SrH2 in P63/mmc | AFQMC on cohesion (with the RPA's size correction) | AFQMC atomization energy per atom: 2.71 eV atom⁻¹ | correlation share of E$_{coh}$: 26 %; vs experiment: SrH2 (Pnma): cohesive energy 2.69 eV per atom
Li$_{4}$SiSe$_{4}$ in I-42m | AFQMC on cohesion (with the RPA's size correction) | AFQMC atomization energy per atom: 3.56 eV atom⁻¹ | correlation share of E$_{coh}$: 35 %
anti-Ruddlesden–Popper Ca4As2O in I4/mmm | AFQMC on cohesion (with the RPA's size correction) | AFQMC atomization energy per atom: 4.15 eV atom⁻¹ | correlation share of E$_{coh}$: 35 %
Li$_{2}$SrGeTe$_{4}$ in I-42m | AFQMC on cohesion (with the RPA's size correction) | AFQMC atomization energy per atom: 3.28 eV atom⁻¹ | correlation share of E$_{coh}$: 40 %
Na$_{3}$AlH$_{6}$ in Fm-3m | AFQMC on cohesion (with the RPA's size correction) | AFQMC atomization energy per atom: 2.34 eV atom⁻¹ | correlation share of E$_{coh}$: 28 %
TeO$_{3}$ in R-3c | AFQMC on cohesion (with the RPA's size correction) | AFQMC atomization energy per atom: 3.56 eV atom⁻¹ | correlation share of E$_{coh}$: 70 %
Ba$_{2}$AsCl in R-3m | AFQMC on cohesion (with the RPA's size correction) | AFQMC atomization energy per atom: 3.98 eV atom⁻¹ | correlation share of E$_{coh}$: 32 %
CaBe2P2 in P-3m1 | AFQMC on cohesion (with the RPA's size correction) | AFQMC atomization energy per atom: 4.05 eV atom⁻¹ | correlation share of E$_{coh}$: 36 %
MgP4 in P21/c | AFQMC on cohesion (with the RPA's size correction) | AFQMC atomization energy per atom: 3.53 eV atom⁻¹ | correlation share of E$_{coh}$: 54 %
MgGe(BO$_{3}$)$_{2}$ in R-3 | AFQMC on cohesion (with the RPA's size correction) | AFQMC atomization energy per atom: 5.96 eV atom⁻¹ | correlation share of E$_{coh}$: 31 %
delafossite AgInO$_{2}$ in R-3m | AFQMC on cohesion (with the RPA's size correction) | AFQMC atomization energy per atom: 4.00 eV atom⁻¹ | correlation share of E$_{coh}$: 50 %
GeBr$_{2}$ in Pmn2$_{1}$ | AFQMC on cohesion (with the RPA's size correction) | AFQMC atomization energy per atom: 2.84 eV atom⁻¹ | correlation share of E$_{coh}$: 51 %
ZnBe$_{5}$N$_{4}$ in P3m1 | AFQMC on cohesion (with the RPA's size correction) | AFQMC atomization energy per atom: 4.82 eV atom⁻¹ | correlation share of E$_{coh}$: 34 %
CaAl$_{2}$O$_{4}$ in P2$_{1}$/m | AFQMC on cohesion (with the RPA's size correction) | AFQMC atomization energy per atom: 6.21 eV atom⁻¹ | correlation share of E$_{coh}$: 30 %
TlInBr$_{2}$ in Amm2 | AFQMC on cohesion (with the RPA's size correction) | AFQMC atomization energy per atom: 2.84 eV atom⁻¹ | correlation share of E$_{coh}$: 43 %
rocksalt BaS in Fm-3m | AFQMC on cohesion (with the RPA's size correction) | AFQMC atomization energy per atom: 4.90 eV atom⁻¹ | correlation share of E$_{coh}$: 28 %; vs experiment: cohesive energy 918 kJ/mol (heats of formation)
cubic antiperovskite Mg$_{3}$SbN | AFQMC on cohesion (with the RPA's size correction) | AFQMC atomization energy per atom: 3.27 eV atom⁻¹ | correlation share of E$_{coh}$: 49 %
LiBeSb in P6$_{3}$mc | AFQMC on cohesion (with the RPA's size correction) | AFQMC atomization energy per atom: 3.03 eV atom⁻¹ | correlation share of E$_{coh}$: 44 %
NaBaAs in P-62m | AFQMC on cohesion (with the RPA's size correction) | AFQMC atomization energy per atom: 2.99 eV atom⁻¹ | correlation share of E$_{coh}$: 43 %
KAgO$_{2}$ in Cmcm | AFQMC on cohesion (with the RPA's size correction) | AFQMC atomization energy per atom: 2.99 eV atom⁻¹ | correlation share of E$_{coh}$: 76 %
SrGeTeO6 in P312 | AFQMC on cohesion (with the RPA's size correction) | AFQMC atomization energy per atom: 4.72 eV atom⁻¹ | correlation share of E$_{coh}$: 47 %
orthorhombic LiBH$_{4}$ | AFQMC on cohesion (with the RPA's size correction) | AFQMC atomization energy per atom: 3.22 eV atom⁻¹ | correlation share of E$_{coh}$: 22 %
sinoite (Si$_{2}$ON$_{2}$) | AFQMC on cohesion (with the RPA's size correction) | AFQMC atomization energy per atom: 6.23 eV atom⁻¹ | correlation share of E$_{coh}$: 34 %
alpha-cristobalite AlPO$_{4}$ | AFQMC on cohesion (with the RPA's size correction) | AFQMC atomization energy per atom: 5.88 eV atom⁻¹ | correlation share of E$_{coh}$: 32 %